Simulation summary

RPBE at r²SCAN's lattice run on diamond (carbon), Sn_C–O_C, charge 0, Cs symmetry finished: mean distance from O to 2 C neighbours (for the defect's O) = 1.403 Å